AgAuCl4, isolated sheet by PBEsol → calculated largest Eg near the Fermi energy 0.878 eV, calculated gap between the highest occupied and lowest unoccupied levels 0.878 eV
hexagonal Zr5Si4 (P6_3/mcm), As_Si (13-fold site), 1 in 16 by vdW-DF-cx → density of states within about 0.4 eV of the Fermi energy 0.485 states/eV per atom
Sr2Ca2MgZn3 (Fmmm) by WC (remark: doubtful: it includes the strain energy of another functional's geometry) → E_form -0.07 eV atom⁻¹
Rh, (001)-oriented film, about 9 Å thick, with Pt for the outermost Rh by r²SCAN → density of states within about 0.2 eV of the Fermi energy 1.460 states/eV per atom
cubic BaB6(3 1 1) slab (Pm-3m), 5.1 Å film by r²SCAN → CBM depth below vacuum 2.90 eV
Mo3S5Te (Cm) by MACE-MPA-0+D3(BJ) (machine-learned potential) (remark: without LO-TO splitting) → highest-frequency Γ mode without LO–TO splitting 455 1/cm
tetragonal AgZnPS4 (I-4) by sX-LDA → calculated VBM–CBM gap 3.19 eV [measured: AgZnPS4 (phase not stated): band gap 2.76 eV]
tetragonal CsRb4Br5(1 1 0) slab (I4/mmm), 10.4 Å film by HSE06 → IP 6.49 eV
cubic ScAgZn2 (F-43m), V_Sc^{0}, 32-atom cell, from the pure elements by r²SCAN → formation energy E_f 0.80 eV
orthorhombic Pd3Hg4 (Immm) by r²SCAN → V/N 18.6 Å^3/atom
rhombohedral Zn8SSe7 (R3m) by HSE06 → calculated largest Eg near the Fermi energy 2.354 eV, calculated gap between the highest occupied and lowest unoccupied levels 2.354 eV
tetragonal Cs2SrCdAs2 (P-4m2), P_As, 1 in 16 by PBEsol+D3(BJ) (remark: doubtful: it includes the strain energy of another functional's geometry) → ΔE_sub 0.25 eV
hexagonal Sc10In3Te3 (P-62m), V_Sc^{0} (next to 3 In, 2 Sc and 3 Te), 32-atom cell by r²SCAN → average nearest-neighbor outward relaxation at the defect site -0.053 angstrom, maximum change in position of a host atom 0.145 angstrom
monoclinic FeIr2 (C2/m) by MACE-MPA-0 (machine-learned potential) (remark: not the ground state) → bulk modulus 255 GPa
monoclinic Ga7P6As (Cm), Ge_P (site 4 of 6), 1 in 12 by r²SCAN → ΔE_sub 1.75 eV
monoclinic Pb5Sn3SSe7 (Pm), Pb_Se^{0} (site 1 of 7), 32-atom cell, from the pure elements by PET-MAD-S 1.6 (machine-learned potential) → formation energy E_f 2.31 eV
orthorhombic MoPd2Ge3 (Pmc2_1), Pd_Ge^{0} (next to 2 Ge, 1 Mo and 5 Pd), 24-atom cell, from the pure elements by PBEsol → formation energy E_f 1.70 eV
triclinic Y8Si3Ge5O28 (P1) by LDA → calculated VBM–CBM gap 4.23 eV
tetragonal TiAuAl(1 0 0) slab (I4mm), 8.8 Å film by r²SCAN → density of states within about 0.2 eV of the Fermi energy 0.709 states/eV per atom
tetragonal Ni8Cu (I4/mmm), Cu_Ni^{0} (next to 2 Cu and 10 Ni), 27-atom cell by PBEsol → density of states within about 0.4 eV of the Fermi energy 1.497 states/eV per atom, spin polarisation near the Fermi level -56.98 %, total magnetic moment per cell 12.54 μB, highest spin magnetic moment among all atomic sites 0.590 μB
orthorhombic Ir2Co3PtAl2 (Pmmm) by r²SCAN → density of states within about 0.4 eV of the Fermi energy 0.558 states/eV per atom, spin polarisation near the Fermi level -43.12 %, highest spin magnetic moment among all atomic sites 1.968 μB
hexagonal SbSeCl (P6_3mc), isolated sheet, 3 layers by SCAN (remark: doubtful) → IP 6.81 eV
hexagonal Nb4AlC2P (P-6m2) by r2SCAN+SOC → V/N 14.2 Å^3/atom
Y2Sc5InN8 (R3m), neutral N vacancy (site 6 of 8), 48-atom cell by r²SCAN → average nearest-neighbor outward relaxation at the defect site 0.063 angstrom, maximum change in position of a host atom 0.141 angstrom
monoclinic CuB2C8N8 (C2/m), isolated sheet, 1 layer by PBEsol+D3 → magnetic moment 0.05 μB per atom
rhombohedral NiCuF6(11-20) slab (R-3), 7.3 Å film by PET-OMat-S (machine-learned potential) → surface energy 0.52 J/m^2
tetragonal CaLaCo4P4(1 0 1) slab (P4/mmm), 10.6 Å film by PBEsol+DMFT → largest long-lived d-shell local moment in the paramagnetic state 0.304 μB, max. instantaneous d moment 1.394 μB, quasiparticle mass enhancement factor m*/mb 1.373
Heusler ScPt2In(1 1 0) slab, 4.6 Å film by vdW-DF3-opt1 (remark: doubtful: it includes the strain energy of another functional's geometry) → surface energy 1.29 J/m^2
Ta3Mo4, (001)-oriented film, about 11 Å thick ({100} on the underlying cubic axes), with W for the outermost Mo by HSE06 → work function 4.15 eV
monoclinic Cu2Ti3O8 (C2/m), V_Ti^{0} (site 2 of 2), 26-atom cell by WC (remark: not the ground state; doubtful: the moment doesn't fit the electron count, so bands are partly filled on this k-mesh) → total magnetic moment per cell 2.204 μB, highest spin magnetic moment among all atomic sites 0.421 μB
monoclinic In8P3As2Sb3 (Cm) by HSE06 → calculated gap between the highest occupied and lowest unoccupied levels 0.068 eV
orthorhombic Hf2MoPtSi2(1 0 0) slab (Pmn2_1), 11.1 Å film by PBEsol → density of states within about 0.2 eV of the Fermi energy 0.619 states/eV per atom